First-principles data

r2SCAN+rVV10 predicts that Ag2HgSiTe3Se in Cm has a mean Ag on-site force constant of 54 N/m, a mean Hg on-site force constant of 60 N/m, a mean Si on-site force constant of 186 N/m, a mean Te on-site force constant of 116 N/m and a mean Se on-site force constant of 123 N/m.
r2SCAN+U predicts that erbium manganese oxide (Er₂Mn₂O₇) in Fd3̄m, cubic has a mean Er on-site force constant of 231 N/m, a mean Mn on-site force constant of 423 N/m and a mean O on-site force constant of 225 N/m.
r2SCAN predicts that Al₂(SeO₃)₃ in P6₃/m, hexagonal has a mean Al on-site force constant of 301 N/m, a mean Se on-site force constant of 594 N/m and a mean O on-site force constant of 276 N/m.
r2SCAN predicts that A15 Mo3Al in Pm-3n has a mean Mo on-site force constant of 244 N/m and a mean Al on-site force constant of 176 N/m.
r2SCAN+rVV10 gives magnesium mercury selenide (MgHg₃Se₄) in I4̄2m, tetragonal a mean Mg on-site force constant of 95 N/m, a mean Hg on-site force constant of 67 N/m and a mean Se on-site force constant of 110 N/m.
r2SCAN predicts that CuAl2-type Ta2Ni in I4/mcm has a mean Ta on-site force constant of 177 N/m and a mean Ni on-site force constant of 206 N/m.
r2SCAN+rVV10 predicts that barium bismuth oxide (Ba₄Bi₂O) in I4mm, tetragonal has a mean Ba on-site force constant of 56 N/m, a mean Bi on-site force constant of 53 N/m and a mean O on-site force constant of 61 N/m.
r2SCAN predicts that monoclinic AlNbO₄ has a mean Al on-site force constant of 279 N/m, a mean Nb on-site force constant of 645 N/m and a mean O on-site force constant of 268 N/m.
r2SCAN+rVV10 gives Rb₂TeSe₂ in Cmc2₁, orthorhombic a mean Rb on-site force constant of 30 N/m, a mean Te on-site force constant of 104 N/m and a mean Se on-site force constant of 68 N/m.
r2SCAN gives changoite (Na₂Zn(SO₄)₂·4H₂O) a mean Na on-site force constant of 49 N/m, a mean Zn on-site force constant of 149 N/m, a mean H on-site force constant of 260 N/m, a mean S on-site force constant of 1235 N/m and a mean O on-site force constant of 425 N/m.
r2SCAN+U gives CrUO4 in Pbcn a mean Cr on-site force constant of 356 N/m, a mean U on-site force constant of 406 N/m and a mean O on-site force constant of 182 N/m.
r2SCAN predicts that rubidium ytterbium oxide (RbYbO₂) in R3̄m, rhombohedral has a mean Rb on-site force constant of 57 N/m, a mean Yb on-site force constant of 226 N/m and a mean O on-site force constant of 127 N/m.